Computed values

- clean cobalt (0001) surface, ordered monolayer of the thiol C18H38S (R-SH → RS* + ½ H2, R = octadecyl), 3.81 molecules per square nanometre, with 1 in the computational cell: r2SCAN+rVV10 on rev-vdW-DF2 geometries (remark: not checked against measurements; uncertain by about 0.2 μB) m_spin(coated FM slab) − m_spin(uncoated FM slab) 0.1 μB per molecule